Calculated properties

DFT-r2SCAN run on Au5Ba6P (Immm) finished: electrons per atom (filled shells, Ba 5p) = 6.0, band centre from the Fermi level (filled shells, Ba 5p) = -14.28 eV, electrons per atom (filled shells, Au 5d) = 9.9, band centre from the Fermi level (filled shells, Au 5d) = -4.54 eV, electrons per atom (filled shells, P 3p) = 4.9, band centre from the Fermi level (filled shells, P 3p) = -1.82 eV